First-principles data

TaPtS2Se2 in P-3m1 (-1% biaxial strain in the (0001) plane) was studied in DFT-LDA, where its electronic density of states near the Fermi level (within about 0.2 eV) equals 0.346 states/eV per atom.

Within DFT-LDA, TiNbC2 in P4/mmm is found to have an electronic density of states near the Fermi level (within about 0.2 eV) of 0.320 states/eV per atom and an average Fermi velocity of 6.190 10⁵ m/s.